Calculations on monoclinic Cs2Tm2USe6 (space group C2/m) with r2SCAN+rVV10 (remark: 4f levels left out) yield a convex hull distance ΔE_hull of 0.0 meV/atom, a mass density of 5.88 g cm⁻³, a total magnetic moment without the 4f contribution of 0.00 μB per formula unit and a formation enthalpy with spin-orbit coupling of -1.889 eV atom⁻¹.

Calculations on monoclinic Ni6RhGa (space group C2/m) with DFT (r2SCAN) yield a saturation magnetisation μ_0M_s of 0.53 T and a spin polarization at E_F of -62 %.

Calculations on orthorhombic La2Pd5Zn4 (space group Fmmm) with DFT (r2SCAN) yield a heat of formation of -0.68 eV atom⁻¹.

Calculations on orthorhombic SrAg2PuF8 (space group Pmmm) with r2SCAN+U yield a size of the spin moment per plutonium atom with spin-orbit interaction included of 3.41 μB.

With r2SCAN+U, we obtain for triclinic V5W(PO4)6 (space group P1) a net magnetic moment μ of 0.03 μ_B/atom.

Calculations on triclinic C8H12ClCu (space group P-1) with r2SCAN+rVV10 yield a heat of formation of -0.09 eV atom⁻¹.

With DFT (r2SCAN), we obtain for tetragonal K2Sc2As2O (space group I4/mmm) a K_0 of 44 GPa.

Calculations on BiSc3S6 (space group P21/m) with DFT (r2SCAN) yield a single-crystal elastic constant C44 of 48.6 GPa, a single-crystal elastic constant C55 of 40.0 GPa, a single-crystal elastic constant C66 of 18.7 GPa, a single-crystal elastic constant C15 of 0.4 GPa, a single-crystal elastic constant C25 of 0.3 GPa and a single-crystal elastic constant C35 of -8.0 GPa.

With r2SCAN+rVV10, we obtain for tetragonal MgZnSnSe4 (space group I-4) an average QTAIM atomic volume of Mg of 6.9 Å^3, an average QTAIM atomic volume of Zn of 14.8 Å^3, an average QTAIM atomic volume of Sn of 21.1 Å^3 and an average QTAIM atomic volume of Se of 35.4 Å^3.

With r2SCAN+rVV10, we obtain for triclinic C12H19Cl3O3Si2 (space group P-1) an electron effective mass at 12° from c* of 4.5 m0, a m_e* at 17° from [1−10] of 6.0 m0 and a m_e* at 7° from [110] of 11 m0.

Calculations on monoclinic Na2BaPuCl8 (space group P2/m) with r2SCAN+rVV10 yield a convex hull distance ΔE_hull of 60 meV/atom, a cohesion energy of 3.87 eV atom⁻¹, a mass density of 3.69 g cm⁻³ and a formation enthalpy with spin-orbit coupling of -2.317 eV atom⁻¹.

With r2SCAN+rVV10, we obtain for Cs4SrGe3Se9 (space group R3) a Ge NQCC (absolute value) of 27.0 MHz and a highest zero-field quadrupole resonance frequency of the Ge nuclei of 4.14 MHz.